DFT results

Ba2MnSe4 [Fmmm], -2% uniaxial strain along [100] / HSE06 (remark: not the ground state) / theoretical band-gap energy 0.00 eV
monoclinic strontium aluminum niobate [C2/m] / SOGGA / cell volume per atom 11.7 Å^3/atom
NbCrSi3C5 [P3m1] / vdW-DF-C09 / near-Fermi-level density of states (DOS, window half-width ≈ 0.2 eV) 0.340 states/eV per atom / spin polarization near the Fermi level 18.61 % / largest atomic spin magnetic moment 1.319 μ_B
tetragonal titanium zirconium carbide (Ti4ZrC4) [I4/m] / r2SCAN / density 5.098 g/cc / mean nearest-neighbor separation 2.113 Å / unit cell dimension a 7.071 Å / unit-cell edge length c 4.309 Å / average distance from the Ti site to its 5 nearest neighbors 2.169 Å